{"compound": "Ti2Si3Ge", "space_group": "C2", "method": "vdW-DF2", "remark": "doubtful: it includes the strain energy of another functional's geometry", "ΔH_mix relative to TiSi2 (Fddd) and TiGe2 (Fddd) [meV/atom]": 26.61}